| Crystal | Symmetry | Theory | Difference between the lowest direct and fundamental band gaps (E_dir − Eg) in DD-r2SCANH [eV] |
|---|---|---|---|
| Rh2O3 | Fddd | DD-r2SCANH with spin-orbit coupling | 0.08 |
| cubic ordered Na0.25Li0.75Cl | Pm-3m | DD-r2SCANH | 0.00 |
| Ba2CaF6 | P-62m | DD-r2SCANH with spin-orbit coupling | 0.00 |
| hexagonal aluminum metaphosphate | P-6c2 | DD-r2SCANH | 0.28 |
| tetragonal LaTeBr | P4/nmm | DD-r2SCANH with spin-orbit coupling | 0.00 |
| cubic strontium hexafluorosilicate | Fm-3m | DD-r2SCANH with spin-orbit coupling | 0.00 |
| rhombohedral sodium hexafluorophosphate | R-3 | DD-r2SCANH | 0.05 |
| orthorhombic K2NaGaP2 | Ibam | DD-r2SCANH with spin-orbit coupling | 0.06 |